Simulation summary

Q: What does HSE12s+SOC give for Co2 Hf1 Si2 (I4/mmm)?
A: The theoretical bandgap energy is 0.0 eV.

Q: What does HSE06 give for BaPtH4 (Immm)?
A: The theoretical bandgap energy is 2.9 eV.